Computed values

Task: estimate the r2SCAN+rVV10 result for the reaction Si(NCO)4 → Si(NCO)3* + NCO* at a full inhibitor layer of aniline (bound by aniline → C6H6N* + ½ H2; 2.6 per nm²) on bare Mo(110) (1.54 nm² cell) (remark: an unconfirmed saddle).
Answer: length of the reacting Si–N bond in the transition-state structure 2.32 Å and length of the reacting N–Mo bond in the transition-state structure 2.14 Å

Task: estimate the r2SCAN+rVV10 result for the reaction [C6H6N]* + SiH3(NSi2H6) → NSi2H6* + [C6H6N]SiH3 at a full inhibitor layer of aniline (bound by aniline → C6H6N* + ½ H2; 4.5 per nm²) on bare TiN(100) (1.78 nm² cell) (remark: other bonds change too).
Answer: shorter reacting Si–N bond distance at the saddle point 1.96 Å, reacting Si-N distance at the transition state (longer of two) 2.26 Å and length of the reacting N–Ti bond in the transition-state structure 2.38 Å